## Fe-Pd compound Fe3Pd (P2/m, #10)
DFT (PBEsol) results
formation energy: 0.08 eV per atom

## CO2-III (Cmce), at 4 GPa
RS-DDH results
calculated E_g^dir: 12.17 eV